Computed values

With r2SCAN-D4/SMD//B3LYP-D4 with no outer waters, we obtain for the ligand-exchange equilibrium [NbO(O2)2(H2O)2]⁻ + H2O2 ⇌ [Nb(O2)3(H2O)2]⁻ + H2O in water (ligand, in any protonation state: peroxide) (remark: not checked against measurements, and ωB97M-V/SMD's mean absolute error on binding constants is 9.3 log units) a decimal logarithm of the equilibrium constant K at 25 °C of 4.7. With PBE0-D3(BJ)/SMD//B3LYP-D4 with no outer waters, we obtain for the ligand-exchange equilibrium [WO2(C3H2O4)(OH)(H2O)]⁻ + C3H4O4 ⇌ [WO2(C3H3O4)2(OH)]⁻ + H2O in water (ligand, in any protonation state: malonate) (remark: not checked against measurements, and ωB97M-V/SMD's mean absolute error on binding constants is 9.3 log units) a decimal logarithm of the equilibrium constant K at 25 °C of 0.0. Calculations on the reaction of [TiO(OH)4]²⁻ with C6H5NO2 in water to give [TiO(C6H4NO2)(OH)3]²⁻ and H2O (ligand, in any protonation state: picolinate) with ωB97M-V/C-PCM//B3LYP-D4 with no outer waters (remark: not checked against measurements, and ωB97M-V/SMD's mean absolute error on binding constants is 9.3 log units) yield a decimal logarithm of the equilibrium constant K at 25 °C of 11.7. Calculations on the formation of [Ge(C2H4O2)(OH)3]⁻ and 2 H2O from [Ge(OH)5]⁻ and C2H6O2 in water (ligand, in any protonation state: ethylene glycol) with ωB97M-V/SMD//B3LYP-D4 with no outer waters (remark: not checked against measurements, and ωB97M-V/SMD's mean absolute error on binding constants is 9.3 log units) yield a decimal logarithm of the equilibrium constant K at 25 °C of 3.1 and a standard molar Gibbs energy of reaction at 25 °C of -17.5 kJ mol⁻¹. Calculations on [Hf(OH)6]²⁻(aq) + C4H6O5(aq) ⇌ [Hf(C4H3O5)(OH)3]²⁻(aq) + 3 H2O (ligand, in any protonation state: L-malate) with DLPNO-CCSD(T)/CBS//B3LYP-D4 plus ωB97M-V/SMD solvation with no outer waters (remark: not checked against measurements, and ωB97M-V/SMD's mean absolute error on binding constants is 9.3 log units) yield a decimal logarithm of the equilibrium constant K at 25 °C of 25.3. With ωB97M-V/C-PCM//B3LYP-D4 with no outer waters, we obtain for the aqueous complexation of [Zr(C2H5NO2)(OH)2(H2O)4]²⁺ by C2H5NO2 yielding [Zr(C2H4NO2)(C2H5NO2)(OH)(H2O)3]²⁺ + 2 H2O (ligand, in any protonation state: glycinate) (remark: not checked against measurements, and ωB97M-V/SMD's mean absolute error on binding constants is 9.3 log units) a decimal logarithm of the equilibrium constant K at 25 °C of 6.5. Calculations on the aqueous equilibrium [B(C2H4NO2)(OH)2] + C2H5NO2 ⇌ [B(C2H4NO2)(C2H5NO2)(OH)2] (ligand, in any protonation state: glycinate) with PBE0-D3(BJ)/SMD//B3LYP-D4 with 12 explicit outer waters (remark: not checked against measurements, and ωB97M-V/SMD's mean absolute error on binding constants is 2.5 log units) yield a decimal logarithm of the equilibrium constant K at 25 °C of -3.1. With ωB97M-V/SMD//B3LYP-D4 with 12 explicit outer waters plus a DLPNO-CCSD(T) correction found without them, we obtain for [NbO(OH)3(H2O)2](aq) + H⁺(aq) + Br⁻(aq) = [NbOBr(OH)2(H2O)2](aq) + H2O (remark: not checked against measurements, and ωB97M-V/SMD's mean absolute error on binding constants is 2.5 log units) a decimal logarithm of the equilibrium constant K at 25 °C of 1.3. With PBE0-D3(BJ)/SMD//B3LYP-D4 with 12 explicit outer waters, we obtain for the aqueous equilibrium [Ge(OH)5]⁻ + C3H6O3 ⇌ [Ge(C3H4O3)(OH)3]⁻ + 2 H2O (ligand, in any protonation state: L-lactate) (remark: not checked against measurements, and ωB97M-V/SMD's mean absolute error on binding constants is 2.5 log units) a decimal logarithm of the equilibrium constant K at 25 °C of 10.4. With r2SCAN-D4/SMD//B3LYP-D4 with no outer waters, we obtain for the aqueous equilibrium [MoO3(HPO4)]²⁻ + H3PO4 + H2O ⇌ [MoO2(HPO4)(H2PO4)(OH)(H2O)]²⁻ (ligand, in any protonation state: phosphate) (remark: not checked against measurements, and ωB97M-V/SMD's mean absolute error on binding constants is 9.3 log units) a decimal logarithm of the equilibrium constant K at 25 °C of 5.4. Calculations on [WO2(C2HO4)(C2O4)(OH)]²⁻(aq) + C2H2O4(aq) ⇌ [WO(C2O4)3]²⁻(aq) + 2 H2O (ligand, in any protonation state: oxalate) with ωB97M-V/C-PCM//B3LYP-D4 with no outer waters (remark: not checked against measurements, and ωB97M-V/SMD's mean absolute error on binding constants is 9.3 log units) yield a decimal logarithm of the equilibrium constant K at 25 °C of 2.5. With PBE0-D3(BJ)/SMD//B3LYP-D4 with 12 explicit outer waters, we obtain for the reaction of [Sn(C2H3O2)(OH)3(H2O)2] with C2H4O2 in water to give [Sn(C2H3O2)2(OH)2(H2O)2] and H2O (ligand, in any protonation state: acetate) (remark: not checked against measurements, and ωB97M-V/SMD's mean absolute error on binding constants is 2.5 log units) a decimal logarithm of the equilibrium constant K at 25 °C of 0.3. With r2SCAN-D4/SMD//B3LYP-D4 with 12 explicit outer waters, we obtain for the formation of [MoO3(C6H5O3)(OH)]²⁻ from [MoO4]²⁻ and C6H6O3 in aqueous solution (ligand, in any protonation state: maltolate) (remark: not checked against measurements, and ωB97M-V/SMD's mean absolute error on binding constants is 2.5 log units) a decimal logarithm of the equilibrium constant K at 25 °C of 0.3.